Calculated properties

Crystal, Symmetry, Case, Method, Remark, Result
"bare θ-TaN(0001), ending in Ta", -, "F atom (in C5HF6O2; bonded to C; one of 6 alike) of reacted hexafluoroacetylacetone (enol) (split into C5HF6O2 (on Ta) and H (on Ta)), coverage 1.12 per nm²", RPBE ΔSCF on r2SCAN+rVV10 geometries, "its lab check passed, but had no case like this; the surface is metastable, as it has a lower form; other products may be lower", "core-level F 1s binding energy (from the Fermi level, calibrated to one measured line) 687.09 eV"
C vacancy near the SiO₂/4H-SiC(11-20) interface, -, "0.7 Å into the 4H-SiC from interface 1, at a site bonded to 4 Si", HSE06 hybrid DFT, one site in one model; the defect moves or rebonds away from this site; includes a wider rearrangement of the stack; this method missed its lab check; includes rebonding, vertical level above valence band of 4H-SiC (charge -1 to 0) 1.44 eV; relaxation energy after the vertical transition (charge -1 to 0) 1.44 eV; mass-weighted displacement ΔQ between the charge states (0/-1) 10.5 amu^½ Å
h-BN, P63/mmc, "B on N's site next to C on N's site, at the measured lattice, charge 0, spin 1/2, about C1 symmetry, nucleus: B with 2 N at 1.44 to 1.48 Å and 1 B at 1.76 Å, 1.76 Å from the atom with the most spin", DD-PBE0 on HSE06 geometries, -, isotropic ¹¹B hyperfine coupling a 37.1 MHz; axial ¹¹B hyperfine coupling b (A∥ = a + 2b) 9.33 MHz; quadrupole coupling eQVzz/h of ¹¹B 3.36 MHz; net spin on the atom (in its Voronoi cell) 0.115 electrons
amorphous indium gallium zinc oxide with an atomic ratio of In:Ga:Zn = 1:4:1, -, "O atom (bonded to 2 In and 1 Ga; 3.32 Å from the defect) at an O vacancy (charge 0; the missing O was bonded to 1 In and 2 Ga; nearest metals In at 1.2 Å, Ga at 1.6 Å, Ga at 3.2 Å, Ga at 3.3 Å and Ga at 3.4 Å)", LAK on r2SCAN geometries, such values missed their lab check; a learned potential made the glass; includes a lasting rearrangement of the glass, quadrupole coupling C_Q of ¹⁷O 4.40 MHz
"t-Hf₀.₅Zr₀.₅O₂ (110) slab in vacuum (P42/nmc, 6 cation layers)", -, "indexed on a 3.6 × 3.6 × 5.2 Å cell, Hf and Zr in alternate planes, with 2 × (O added as a peroxide) on each face per 26 Å² cell", r2SCAN+rVV10, not checked against measurements; it may have no barrier to the lower form; only metastable; the k-mesh can miss a band edge, ionisation energy (mean of both faces) 7.12 eV; electron affinity (mean of both faces) 3.83 eV
Rh (rhodium), Fm-3m, "randomly distributed Br_Rh substitutional defects, 5.8 per 100 lattice sites", DFT (PBEsol), -, density 12.3 g/cm³; volume change from the perfect crystal with as many sites (uncertain by 0.5 points or more) 2.3 %
bare monoclinic-phase HfO₂ (001) substrate, -, "C atom (bonded to 3 F and C; C-F 1.31 to 1.43 Å, C-C 1.54 Å) of intact adsorbed hexafluoroacetylacetone (enol), coverage 0.95 per nm²", r2SCAN on r2SCAN+rVV10 geometries, "the surface is metastable, as it has a lower form; at best metastable, as a reacted form is lower; a bond of the surface opens; less sure, as electrons probably drifted into a level that the hole pulls down", "Bader charge of C (with the core hole, counting its charge) 0.89 e; adsorbate's gain of Bader electrons with the core hole (which overstates the charge transfer) 0.25"
single gallium adatom supported on monolayer ZrS₂ in the 1T phase, -, -, transition-state theory on HSE06//r2SCAN+rVV10 with r2SCAN+rVV10's prefactor, the same calculation in r2SCAN+rVV10 missed its lab check on barriers; the program warned about an electronic state; may depend on the cell and k-mesh, rate per path of hopping in the easiest direction (25 °C) 1.2e+10 s⁻¹; rate per path of hopping in the easiest direction (100 °C) 3.4e+10 s⁻¹
Ru diffusion along the Σ5 (310)[001] symmetric tilt grain boundary in fcc Cu, -, -, r2SCAN meta-GGA, this method missed its lab check; may depend on the cell's width, "activation energy including any defect formation (along [1-30]) 1.80 eV; activation energy in the easiest direction minus the bulk's -1.00 eV; activation energy in the easiest direction minus the bulk's, plus the segregation energy -1.28 eV"
tetragonal P42/nmc Hf₀.₇₅Zr₀.₂₅O₂ with Al substituting 6.25% of the cation sites and charge-compensating vacancies on 1.56% of the O sites, -, "stress-free, one quasi-random Hf23Zr7Al2O63 cell", DFT (PBEsol), "not checked against measurements; the tetragonal cell is distorted, and is tetragonal only on average", shortest edge of the pseudocubic cell 5.049 Å; middle edge of the pseudocubic cell 5.052 Å; longest edge of the pseudocubic cell 5.161 Å
MoCl₄* on Si-terminated tetragonal MoSi₂(112) with Cl* preadsorbed at 8.1 nm⁻², -, 1.24 nm² cell, r2SCAN+rVV10//rev-vdW-DF2, the same calculation in rev-vdW-DF2 missed its lab check on clean surfaces; the surface itself rearranges; the layer has a lower arrangement that the search missed; may include a further rebuilding of the surface, adsorption energy (negative if bound) -0.42 eV
reaction Ru(acac)2(CO)2* + O* → Ru(acac)(CO)2* + CH3C(O)2CHC(CH3)O* on Ru(0001) precovered with 5.0 O per nm², -, "1.59 nm² cell, acac: acetylacetonate", RPBE//rev-vdW-DF2, "a lower path, on which other bonds change too, may exist; only an estimate, as no saddle converged; the clean surface's cell may differ in width; the clean surface's value is doubtful", "energy of the transition state less that on the clean surface, both relative to the gas 1.38 eV"
association complex formed by NbH₂Cl₃ and SiH₄ in the gas phase before they exchange ligands to yield NbH₃Cl₂ and SiH₃Cl, -, singlet, ωB97X-D3(BJ), -, entropy at 298 K and 1 bar relative to the separated reactants -136.3 J/(mol K); Nb-Si distance (additional bond between the two reactants) 3.24 Å; Nb-Si Mayer bond order (additional bond between the two reactants) 0.20; total Hirshfeld charge on the first reactant's atoms -0.07 e
amorphous gallium zinc oxide with an atomic Ga:Zn ratio of 1:5, -, "O atom (bonded to 1 Ga and 3 Zn; 3.80 Å from the defect) at an O vacancy (charge +2; the missing O was bonded to 1 Ga and 2 Zn; nearest metals Zn at 2.2 Å, Zn at 2.3 Å, Ga at 2.7 Å, Ga at 3.1 Å and Zn at 3.3 Å)", r2SCAN meta-GGA, "not checked against measurements; a learned potential made the glass; includes a lasting rearrangement of the glass; without the cell's charged background, about 0.2 eV higher per unit of positive charge; with the core hole its sign may differ", initial-state O 1s binding-energy shift (relative to its element's mean in the defect-free film) 0.25 eV; initial-state O 1s binding-energy shift (relative to the same atom without the defect) -0.07 eV
O-vacancy defect close to the Al₂O₃-on-InP(001) interface (InP termination: In), -, "3.3 Å into the amorphous Al2O3 from interface 2, the lower cation-terminated (001) face of InP against Al2O3, at a site bonded to 3 Al", HISS, one site in one model; one charge is only metastable; a nearby site is lower; a lower state of another sort isn't counted; includes a wider rearrangement of the stack; a lower structure may be missing; the same calculation in HSE06 missed its lab check, transition level above valence band of InP (+2/+1) 2.43 eV; transition level above valence band of InP (+2/0) 1.84 eV
3C-silicon carbide, -, "N_C–B_Si complex, 3C polytype, charge 0, C3v symmetry, atom: the defect's B, with 3 C as neighbours", HSE06 at r2SCAN's lattice, -, "single-atom (Einstein) wavenumber (stiffest axis, with all other atoms held) 749 cm-1"
Mo₃Si (trimolybdenum silicide), Pm-3n, Co_Si center, PBEsol on r2SCAN geometries, not checked against measurements, solution energy (against bulk Co and bulk Si) 1.62 eV
reaction 2 MoCp2Cl2(g) + 10 N2H4(g) → Mo(s) + MoCl4(g) + 20 HCN(g) + 20 H2(g), -, -, optB88-vdW//rev-vdW-DF2, "this method missed its lab check, putting depositions too far uphill", electronic reaction energy 21.07 eV; reaction free energy with each gas at 1 bar (200 °C) -4.82 eV; reaction free energy with each gas at 1 bar (300 °C) -9.01 eV; reaction free energy with each gas at 1 bar (400 °C) -13.25 eV
cleavage of the Ge–Ge bond in Ge(OH)₂F-GeH₃ (Ge cluster model) by F⁻ in aqueous solution, -, "3 further explicit waters, etchant at 1 mol/L, associative path", ωB97M-V/SMD//B3LYP-D4, this method missed its lab check, electronic energy of the third intermediate relative to the separated reactants (with the bond broken and a new group on the center) 43.5 kJ/mol; electronic energy of the fourth transition state relative to the separated reactants (2 H transfers) 63.4 kJ/mol; electronic energy of the product complex relative to the separated reactants -72.6 kJ/mol
a-GeSe, -, "reaction Ge-Ge + HF → Ge-F + H-Ge of one molecule with one Ge-Ge bond, at one 2.5 Å bond picked as typical, with the attacked Ge bonded to 2 Se and 2 Ge, and the leaving Ge to 2 Se and 2 Ge at angles of 92°, 99° and 144° to the bond, in the product", r2SCAN+rVV10, a learned potential made the glass, distance from the attacked Ge to the leaving Ge 3.38 Å; distance from the attacked Ge to the molecule's F 1.81 Å; distance from the molecule's F to the transferred H 2.34 Å; distance from the leaving Ge to the transferred H 1.54 Å
abstraction AlCl₃(g) + GeH₃(g) → AlCl₂(g) + GeH₃Cl(g), -, -, ωB97X-D3(BJ), -, reaction entropy at 298 K and 1 bar 10.5 J/(mol K); zero-point contribution to the reaction enthalpy 6.2 kJ/mol
"hydroxylated α-cristobalite SiO₂(101) (single silanols, 4.9 OH/nm²)", -, "band of the antisymmetric C-H stretch of CH3 bonded to Mo (one mode per cell) at the reacting site after the step O-MoCl4* + AlMe3 → O-MoMeCl3* + AlMe2Cl (earlier: MoCl5 binds at O-H and loses Cl as HCl), 1.6 nm² cell", r2SCAN+rVV10, the product may have lower forms, mean length of the stretching bonds 1.089 Å; Cartesian force constant between the bond's two atoms (along the bond) 31.4 eV/Å²
amorphous InGaZnO4 (cooled at 270 K/ps), -, "O vacancy with one H 3.0 Å away (charge 0; as H on metal; the missing O was bonded to 1 In, 1 Ga and 1 Zn; the metals nearest to the vacant site are Zn at 1.7 Å, In at 2.1 Å, Ga at 2.5 Å, Zn at 3.2 Å and Zn at 3.5 Å)", HSE06 hybrid DFT, not checked against measurements; a learned potential made the glass, energy relative to the mean of the two neighbouring charge states (positive if this form is never stable) 0.95 eV
diamond-cubic Ge, Fd-3m, "Ta on Ge's site, charge +1, Ta relaxed off the site, like an interstitial beside a vacancy", r2SCAN meta-GGA, -, distance from Ta to Ge (the 10th nearest Ge among the neighbors of Ta and of its starting site) 4.43 Å; stretching force constant between Ta and Ge (the 10th nearest Ge among the neighbors of Ta and of its starting site) 0.3 eV/Å²
bixbyite In₂O₃ exposing an adsorbate-free (111) plane, -, "surface O atom (bonded to In, and to W of the adsorbate; 1.0 Å above the adsorbate-free surface's top heavy atom) beside reacted WF6 (split into F5W (on In and O) and F (on In)), coverage 0.56 per nm²", r2SCAN+rVV10, other products may be lower, bond length O-In 2.23 Å; bond length O-W (to the adsorbate) 1.74 Å
"HF-treated MoO₃(010) (alpha phase, bare before treatment, 5.4 molecules adsorbed per nm²)", -, "reaction HF(g) → HF(surface, split or whole), 1.29 nm² cell", HSE06//r2SCAN+rVV10, "not checked against measurements; a rebuilt layer, which a real surface needn't reach; the slab may be too thin", mean reaction energy (from zero up to this coverage) -0.41 eV; mean reaction energy (from 3.1 per nm² up to this coverage) -0.58 eV
amorphous indium zinc oxide with an atomic In:Zn ratio of 5:1, -, "O atom (neighbours Zn at 1.93 Å (which has 4 O), Zn at 1.99 Å (4 O), In at 2.07 Å (6 O)), defect-free, quenched sample 2, 1 eV broadening, energy scale calibrated to ZnO's measured peak", LAK with a full core hole on r2SCAN geometries, such values missed their lab check; a learned potential made the glass, onset of the O K-edge absorption (where the cross-section reaches 0.25 Mb) 531.16 eV; centroid of the O K-edge absorption (over 528 to 548 eV) 538.20 eV; peak energy of the O K-edge absorption (1st of 5 peaks) 533.6 eV; peak energy of the O K-edge absorption (2nd of 5 peaks) 535.4 eV; peak energy of the O K-edge absorption (3rd of 5 peaks) 539.6 eV; peak energy of the O K-edge absorption (4th of 5 peaks) 543.5 eV
amorphous indium gallium zinc oxide with an atomic ratio of In:Ga:Zn = 3:2:1, -, "O atom (bonded to 3 In and 1 Ga; 2.96 Å from the defect) at interstitial H (charge -1; as a hydroxyl; nearest metals Ga at 2.6 Å, In at 2.7 Å, In at 2.8 Å, In at 3.0 Å and In at 3.4 Å)", HSE06 on r2SCAN geometries, "such values missed their lab check; a learned potential made the glass; it may ionize in a larger cell; metals trap two of the electrons, and in HSE06 such forms are almost never as stable as charge +1", quadrupole coupling C_Q of ¹⁷O -2.45 MHz
Ge in place of one Ti atom 4.5 Å below the Ti(0001) surface, -, -, rev-vdW-DF2, "this method missed its lab check on pure metals; magnetic, but relaxed without spin", "substitution energy (Ge taken from solid Ge, Ti returned to solid Ti) -1.63 eV"
amorphous gallium zinc oxide with an atomic Ga:Zn ratio of 5:1, -, "Ga atom (neighbours O at 1.84, 1.89, 1.92, 2.06 and 2.09 Å; nearest metal Ga at 2.88 Å; 2.98 Å from the defect) at an O vacancy (charge +1; the missing O was bonded to 4 Ga; nearest metals Ga at 1.8 Å, Ga at 2.0 Å, Ga at 2.2 Å, Ga at 2.4 Å and Ga at 3.0 Å)", LAK on r2SCAN geometries, not checked against measurements; a learned potential made the glass; the isotropic part lacks core polarization; this form is never the stable one in HSE06, isotropic ⁶⁹Ga hyperfine coupling 120 MHz; principal ⁶⁹Ga hyperfine value (smallest in size) 116 MHz; principal ⁶⁹Ga hyperfine value (middle in size) 116 MHz; principal ⁶⁹Ga hyperfine value (largest in size) 128 MHz
"hydroxylated α-Al2O3(1-102), with 4.1 terminal OH and 4.1 bridging OH per nm²", -, "band of the bend of OH bonded to three Al (the higher in wavenumber of 2 such; 4 modes per cell) at the reacting site before the step O-H* + HfCl4 → O-HfCl3* + HCl, 1.2 nm² cell", r2SCAN+rVV10, not checked against measurements, "infrared intensity (per cell, field normal to the surface) 3.4 km/mol"
zinc-blende SiGe, F-43m, "P on Si's site next to a vacancy of Ge, an ordered alloy, net spin 1 μB at charge 0 and 0 μB at charge -1", HSE06 hybrid DFT, the same atoms are lower as another defect; such values missed their lab check, emission width at 0 K (electron capture at charge 0) 0.07 eV; emission width at 0 K (hole capture at charge -1) 0.04 eV